Calculated properties

With rVV10, we obtain for β-TiBr3 (at 3 gigapascals) (remark: doubtful: the k-mesh, or the interpolation on it, may be too coarse) a DOS within ~0.2 eV of EF of 0.794 states/eV per atom, an electron spin polarization in an energy window around EF of 36.97 % and a highest spin moment of any atom of 0.106 μB.
Calculations on MgSbS (Pmn21) with AM05 (remark: doubtful: it includes the strain energy of another functional's geometry) yield a formation energy of -0.5 eV atom⁻¹.
With GGA-PBEsol, we obtain for CaCdSn2O6 (Imm2) a lowest ω_opt(Γ) (< 0 if imaginary) of 39.18 cm^-1, an average ε∞ of 4.821 and an isotropically averaged refractive index n(λ → ∞) of 2.196.
With r2SCAN0, we obtain for NaClF2 (C2/m) a calculated smallest direct gap of 5.561 eV.